Simulation summary

crystal; space group; functional; result
C14H13N3O2; No. 2; r2SCAN+rVV10; "shortest C–H distance 1.08 Å; shortest C–O distance 1.22 Å; shortest C–N distance 1.28 Å"
Pt5TlP; No. 123; r²SCAN; "shortest Pt–P distance 2.43 Å; shortest Pt–Tl distance 2.81 Å"
Zr4Zn2O; No. 12; r²SCAN; "shortest Zr–O distance 2.26 Å; nearest-neighbour Zn–Zn distance 2.46 Å"
Sc6Rh7Ga16; No. 225; r²SCAN; "shortest Rh–Ga distance 2.52 Å; shortest Sc–Ga distance 2.83 Å"
Sr2Rh4GeAs3; No. 115; r²SCAN; "shortest Rh–As distance 2.48 Å; shortest Rh–Ge distance 2.48 Å; shortest Sr–Rh distance 3.27 Å"
YSc3Te6; P21/m; r2SCAN+rVV10; "shortest Sc–Te distance 2.85 Å; shortest Y–Te distance 3.13 Å"
Rb2AgYF6; No. 14; r²SCAN; "shortest Y–F distance 2.17 Å; shortest Ag–F distance 2.43 Å; shortest Rb–F distance 2.82 Å"
SbBO3; No. 14; r2SCAN+rVV10; "shortest B–O distance 1.37 Å; shortest Sb–O distance 2.00 Å"
Ag3Sc2GeSe6; No. 12; r²SCAN; "shortest Ge–Se distance 2.70 Å; shortest Sc–Se distance 2.72 Å; shortest Ag–Se distance 2.80 Å"
NaAgHfCl6; P-31c; r2SCAN+rVV10; "shortest Hf–Cl distance 2.46 Å; shortest Ag–Cl distance 2.73 Å; shortest Na–Cl distance 2.78 Å"
Ba6Co25S27; No. 2; r²SCAN; "shortest Co–S distance 2.23 Å; shortest Ba–S distance 3.09 Å"
Ca2Pt2Al; No. 15; r²SCAN; "shortest Pt–Al distance 2.50 Å; shortest Ca–Pt distance 3.06 Å"